DFT results

formula  symmetry  system  method  magnetization M [μB/atom]
MnSnSe$_{4}$  C2/m  isolated sheet, 2L  rVV10  0.46